DFT results

| crystal | space group | functional | remark | elastic constant C44 [GPa] | Poisson's ratio (Hill average) | longitudinal speed of sound in a polycrystal [km/s] | transverse speed of sound in a polycrystal [km/s] | elastic Debye temperature [K] |
|---|---|---|---|---|---|---|---|---|
| ordered HfZn0.5Cd0.5 | P4/mmm, #123 | PET-MAD-S 1.6 (machine-learned potential) | doubtful: it relaxed to a cell whose proportions differ from the given one's by over 8% | 77.27 | 0.276 | 3.872 | 2.155 | 267.3 |
| LiSr2NTe | P4/mmm, #123 | PET-OMAD-S (machine-learned potential) | - | 41.01 | 0.196 | 4.589 | 2.821 | 326.4 |
| CsLiZnTe2 (cesium lithium zinc telluride) | I-4m2, #119 | PET-OMat-S (machine-learned potential) | - | 10.00 | 0.239 | 2.635 | 1.544 | 159.6 |
| intermetallic Rh3Mg2In | P4/mmm, #123 | PET-OMat-S (machine-learned potential) | - | 74.23 | 0.279 | 5.011 | 2.776 | 366.8 |
| intermetallic W2Al | P-3m1, #164 | EAM (force field) | - | 58.62 | 0.341 | 4.878 | 2.395 | 311.0 |
| Rh4IrAl5 | P4/mmm | PET-OMat-S (machine-learned potential) | - | 110.7 | 0.291 | 5.979 | 3.247 | 452.4 |
| intermetallic BaPdGa | P4/nmm, #129 | MACE-MPA-0 (machine-learned potential) | - | 14.72 | 0.200 | 2.442 | 1.495 | 159.6 |
| WPtRu | P4/nmm | PET-OMat-S (machine-learned potential) | - | 95.82 | 0.320 | 4.763 | 2.452 | 330.1 |